First-principles data

At the r²SCAN+rVV10 level, rhombohedral Cs3Ag3As2 (space group R-3m) shows a theoretical EP at the smallest direct gap of 1.07 eV and a theoretical optical absorption edge minus bandgap of 0.18 eV.